DFT results

[optB86b-vdW] In6SnP4As2Sb (space group C2), close pair (remark: doubtful: it includes the strain energy of another functional's geometry): pair association energy (negative favors association) = -0.027 eV
[TASK] cubic boron nitride: calculated largest spacing between adjacent energy levels near the Fermi level = 5.414 eV, calculated HOMO-LUMO gap = 5.414 eV; vs experiment: band gap = 6.4 eV (zincblende, 300 K)
[BLYP] PbZn2CdSSe3 (space group Pmm2) (remark: doubtful: the cell and its end members may not have kept one structure): ΔH_mix relative to PbCd3SSe3 (Pmm2) and PbZn3SSe3 (Pmm2) = 8.427 meV per atom
[hybrid DFT (HSE06)] Rb3LiAg2BiSb (space group Pm): cell volume per atom = 36.6 Å³ per atom